Calculated properties

| Formula | Space group | Theory | ρ [g/cm^3] | Energy relative to competing phases [meV/atom] | Cohesive energy per atom [eV atom⁻¹] | DOS(EF) [per eV per atom] |
|---|---|---|---|---|---|---|
| Nb₃S₄ | P6₃/m, #176 | r²SCAN+rVV10 | 5.01 | -10 | 5.97 | 0.46 |